orthorhombic Hf₀.₅Zr₀.₅O₂(100) film on an amorphous SiO₂ substrate, Zr atom (bonded to 6 O at 2.01 to 2.36 Å; 2.2 Å from the defect's centre; 3.7 Å into the orthorhombic Hf0.5Zr0.5O2 from the interface) at an O vacancy (charge 0; 1.8 Å into the orthorhombic Hf0.5Zr0.5O2 from the interface) in a stack | r2SCAN ΔSCF on HSE06 geometries (remark: atoms' shifts narrowly missed their lab check; one small model of the interface; the alloy is an ordered stand-in) | core-level Zr 3d binding-energy shift (relative to the same atom without the defect) -0.98 eV